the Σ9 (114)[1-10] STGB in fcc Cu (pulled along its normal at 0 K with the lateral lattice held, 54-site bicrystal 2.5 Å across at its narrowest with boundaries 12 Å apart, 450 eV cutoff, strain counted from the clean bicrystal's length, tension positive) was studied in PBEsol (remark: a lower structure of the boundary may exist; the cell's two boundaries interact), where its normal stress at 0% elongation equals 0.7 GPa, its normal stress at 3% elongation equals 6.1 GPa and its normal stress at 6% elongation equals 10.1 GPa.